Computed values

* inverse spinel Zn₂SnO₄ (P4₁22), Zr(Sn): DD-RSH-CAM (remark: this charge state isn't settled) shortest Zr–O bond length, q = +2 2.00 Å, off-centre displacement of the Zr atom at charge +2 0.27 Å, shortest Zr–O bond length, q = 0 2.01 Å, off-centre displacement of the Zr atom at charge 0 0.08 Å